Calculated properties

Compound & Symmetry & Theory & Splitting of the top two valence bands [eV] \\
\hline
AsNaSr & Pnma, No. 62 & r2SCAN+rVV10 & 0.00 \\
RaZnO2 & P3121 & DFT-r2SCAN & 0.00 \\
HKSe & P21/m, No. 11 & r2SCAN+rVV10 & 0.00 \\
Na3Ho3SnS8 & R-3m & DFT-r2SCAN & 0.00 \\
BeNa6O4 & P63mc, No. 186 & DFT-r2SCAN & 0.00 \\
C12H6Li2O4 & P21/c, No. 14 & r2SCAN+rVV10 & 0.00 \\
Cl6KPb2Rb & Amm2, No. 38 & r2SCAN+rVV10 & 1.06 \\
Rb2GeAs2 & Ibam & r2SCAN+rVV10 & 0.45 \\